bare (0001)-oriented ruthenium surface, surface Ru atom (bonded to H and 9 Ru, and to B of the adsorbate; level with the adsorbate-free surface's top heavy atom; one of 3 alike) beside intact adsorbed BH3, coverage 0.99 per nm² by r²SCAN ΔSCF on r²SCAN+rVV10 geometries (remark: its lab check passed, but had no case like this) -> binding energy of the Ru 3d5/2 photoemission line (zero at the Fermi level, calibrated using one measured line) 279.79 eV, Ru 3d5/2 relative binding energy (substrate line set to zero) -0.20 eV, initial-state component of the Ru 3d5/2 binding energy shift with respect to the substrate line -0.23 eV, screening component of the substrate-referenced ruthenium 3d5/2 binding-energy shift 0.03 eV